Calculated properties

Task: estimate the r²SCAN result for the Sr-Zn-Pd compound SrZnPd4 in Cmmm.
Answer: V/N 18.2 Å³/atom

Task: estimate the LDA result for the Rh-Pt compound RhPt5 in C2/m.
Answer: formation enthalpy 0.00 eV/atom

Q: What does HSE give for InAlS2 in C2/c (remark: without LO-TO splitting)?
A: The top zone-centre optical mode is 509 cm⁻¹.

Q: What does GGA-PBEsol give for beta-PtAl?
A: The mean density of states in a window of roughly ±0.2 eV centred on E_F is 0.337 states/eV per atom and the avg. Fermi velocity v_F is 9.355 10⁵ m/s.

Task: estimate the SevenNet-l3i5 (machine-learned potential) result for Sr3YO in Pm-3m.
Answer: isotropic shear modulus μ (Hill approximation) 13.19 GPa, VRH-averaged elastic modulus E 34.50 GPa, elastic tensor component C11 42.56 GPa, elastic tensor component C12 23.64 GPa, elastic tensor component C44 16.47 GPa and ν_H 0.308

Q: What does GGA-PBEsol give for the rubidium palladium oxide Rb2PdO2 in Cmc2_1 (remark: doubtful)?
A: The ⟨ε_∞⟩ is 4.585 and the orientationally averaged refractive index in the long-wavelength limit is 2.141.

Task: estimate the GGA-PBEsol result for the Mo-Rh-Ni compound Mo3Rh2Ni in P-6m2 (remark: without LO-TO splitting).
Answer: top zone-centre optical mode 246 cm⁻¹

Task: estimate the HSE result for the niobium vanadium nitride NbVN2 in P-6 (remark: doubtful: it includes the strain energy of another functional's geometry).
Answer: formation enthalpy -1.24 eV/atom

Task: estimate the WC result for the copper silicide Cu4Si in I4/m (uniaxial strain ε = +0.75% along [001]).
Answer: calculated electronic band gap 0.00 eV

Q: What does HSE06+D3(BJ) give for Ag3AuTeSe in Cm (remark: doubtful: it includes the strain energy of another functional's geometry)?
A: The formation enthalpy is 0.00 eV/atom.

Task: estimate the LDA result for the yttrium nickel germanide YNi4Ge in Cmmm.
Answer: mean density of states in a window of roughly ±0.4 eV centred on E_F 0.687 states/eV per atom

Q: What does GGA-PBEsol give for Ga5As4Sb in R3m (6 GPa)?
A: The lowest zone-center optical phonon frequency (negative if imaginary) is 32.90 cm⁻¹.

Task: estimate the r2SCAN-L result for the calcium rhodium nitride CaRhN in P4/mmm.
Answer: formation enthalpy -0.73 eV/atom

Q: What does HSEsol give for Rh2PdAuNi4Ge4 in I4mm?
A: The V/N is 12.9 Å³/atom.

Q: What does HSE12s give for the barium strontium tantalum oxide Ba3SrTa2O9 in P-3m1 ((0001) biaxial strain, ε_∥ = +2%, ε_⊥ = 0)?
A: The calculated lowest direct bandgap is 5.134 eV.

Q: What does GW (G0W0@HSE06) give for LaPbSbO6 in P312 (10 GPa)?
A: The calculated lowest direct bandgap is 4.856 eV.